DFT results

W3B (space group Cmcm) by the bands' velocities (r2SCAN, with PBEsol's spin-orbit correction) -> plasma energy in r2SCAN, with any correction for spin-orbit coupling 3.53 eV
AgCuHgSiS4 (space group I-4, #82) by r2SCAN+rVV10 -> bulk modulus 76 GPa
strontium tin arsenide Sr14Sn3As12 (space group R3, #146) by r2SCAN+rVV10 -> lattice thermal conductivity in its best direction at 300 K by the Boltzmann equation in r2SCAN 1.02 W/(m K), rise in the lattice thermal conductivity in r2SCAN with dispersion forces at 300 K with one isotope of each element 0.1 %
InGaO2 (space group Pbca) by r2SCAN meta-GGA -> density 6.03 g/cm³, energy above competing phases 183 meV/atom, cohesive energy 4.24 eV/atom
Ti3GeN (space group Cmcm, #63) by r2SCAN, with independent particles -> film's extinction coefficient k at 248 nm 2.04, film's refractive index n at 248 nm 2.45
hafnium cobalt silicide HfCo2Si2 (space group I4/mmm, #139) by r2SCAN meta-GGA -> volume 13 Å³ per atom
magnesium mercury cadmium sulfide MgHgCd2S4 (space group I-42m, #121) by r2SCAN's bands fitted to HSE06's (with spin-orbit coupling) -> band gap of the bands used, in HSE06 with spin-orbit coupling 2.21 eV
Cd4TeSe3 (space group R3m), (11-23) surface by r2SCAN+rVV10 -> surface energy 0.5 J/m²
wakefieldite (YVO4) by r2SCAN meta-GGA -> shear modulus 53 GPa, Young's modulus 141 GPa [experimental value: Young's modulus = 133 GPa]
TaTe4I (space group P-1, #2) by HSE06 hybrid DFT -> computed band gap 0.7 eV
calcium iron rhenium oxide Ca3Fe2Re2O12 (space group P1, #1) by r2SCAN meta-GGA -> shear modulus 77 GPa, Young's modulus 198 GPa
BaBS3 (space group P1, #1) by HSE06 hybrid DFT -> computed least direct gap 2.54 eV
Cu3Ga intermetallic (space group I4/mmm, #139) by r2SCAN meta-GGA -> volume 12 Å³ per atom
CaMg4Ir intermetallic (space group Cmcm, #63), (010) facet by r2SCAN meta-GGA -> surface energy 0.6 J/m²
2H-SiC by DD-RSH-CAM -> computed excess of the least direct gap over the band gap by DD-RSH-CAM 1.85 eV
lithium aluminum titanium oxide LiAlTiO4 (space group Imma, #74) by r2SCAN+U+rVV10 -> volume 10 Å³ per atom